First-principles data

## wet-chemical oxidation of the Ge-H bond in a GeH(SiH3)F-H cluster representing SiGe by aqueous HO2⁻, stepwise oxidation mechanism, 3 additional explicit waters, etchant concentration 1 mol/L
DLPNO-CCSD(T)/CBS//B3LYP-D4 plus ωB97M-V/SMD solvation results
remark: this method missed its lab check; the change with temperature is unreliable; ωB97M-V's barriers for Ge and SiGe are far above those from measured etch rates
lg(k/s⁻¹) per bond from Eyring theory at 80 °C and c(etchant) = 1 mol/L: -2.3

## the gas-phase ligand exchange SiH2I2 + Zn(C2H5)2 → SiH2ICH2CH3 + Zn(C2H5)I
r²SCAN-D4//ωB97X-D3(BJ) results
remark: not checked against measurements
H(TS) − H(separated reactants) at 298 K on the singlet (S = 0) surface: 51.7 kJ/mol

## isolated neutral Fe–Os atom pair, lowest electronic state located, positive if the negative end points away from Os
scalar-relativistic r²SCAN results
dipole moment μ at an interatomic distance of 1.3 Å: -0.10 D
dipole moment μ at an interatomic distance of 1.4 Å: 0.01 D
dipole moment μ at an interatomic distance of 1.5 Å: 0.03 D
dipole moment μ at an interatomic distance of 1.6 Å: 0.12 D
dipole moment μ at an interatomic distance of 1.8 Å: -0.67 D
dipole moment μ at an interatomic distance of 2 Å: -1.04 D

## electron-impact fragmentation of SeI4 gas into the cation SeI3⁺ and the atomic anion I⁻
ωB97M-V//ωB97X-D3(BJ) results
remark: not checked against measurements
thermochemical onset at 0 K: 5.03 eV

## bare (0001) face of beta-Si3N4, C atom (bonded to O, and to N and Si of the surface) of intact adsorbed CO, adsorbed at a surface density of 0.67 × 10¹⁴ per cm²
r²SCAN ΔSCF on r²SCAN+rVV10 geometries results
remark: not checked against measurements; the surface is metastable, as it has a lower form; less sure, as electrons probably drifted into a level that the hole pulls down
C 1s BE shift (reference: C attached to O in CO vapor): -3.46 eV
final-state term of ΔBE(C 1s) vs. gas-phase CO (reference C bonded to O): -5.24 eV

## bond scission of adsorbed CF2O that gives CF2* and O* on copper (111)
optB88-vdW//rev-vdW-DF2 results
remark: not checked against measurements
reaction energy with each species adsorbed separately: 1.27 eV

## gas-phase reaction Ag(hfac)(OH2) → Ag(hfac) + H2O, hfac: hexafluoroacetylacetonato
CCSD(T)//PBE0-D3(BJ) results
remark: not checked against measurements
bond-breaking enthalpy at 298 K: 58.2 kJ/mol

## gaseous SiF2(OSiH3), name: difluoro(siloxo)silicon
binary-encounter-Bethe (BEB) theory on Hartree-Fock orbitals with an ωB97M-V threshold results
remark: not checked against measurements
electron-impact ionisation rate coefficient for Maxwellian electrons at kT = 2 eV: 1.2e-16 m³/s
electron-impact ionisation rate coefficient for Maxwellian electrons at kT = 3 eV: 1.1e-15 m³/s
electron-impact ionisation rate coefficient for Maxwellian electrons at kT = 5 eV: 8.1e-15 m³/s
electron-impact ionisation rate coefficient for Maxwellian electrons at kT = 10 eV: 5e-14 m³/s